| Compound | Case | Functional | Remark | ¹⁷O quadrupolar coupling constant C_Q [MHz] |
|---|---|---|---|---|
| amorphous form of InGaZnO₄ | O atom (bonded to 2 In, 1 Ga and 1 Zn; 3.34 Å from the defect) at interstitial H (charge +1; as a hydroxyl; nearest metals Zn at 2.5 Å, Zn at 2.5 Å, In at 2.6 Å, In at 2.8 Å and In at 3.1 Å) | HSE06 on r2SCAN geometries | such values missed their lab check; a learned potential made the glass; includes a lasting rearrangement of the glass | 1.89 |